{"compound": "Mn3Fe2Ni", "space_group": "I4/mmm, #139", "method": "SevenNet-l3i5 (machine-learned potential)", "modulus of rigidity (Hill average) [GPa]": 58.95, "E_Hill [GPa]": 149.2, "elastic stiffness constant C11 [GPa]": 261.3, "elastic stiffness constant C12 [GPa]": 16.51, "elastic stiffness constant C13 [GPa]": 84.06, "elastic stiffness constant C33 [GPa]": 107.7}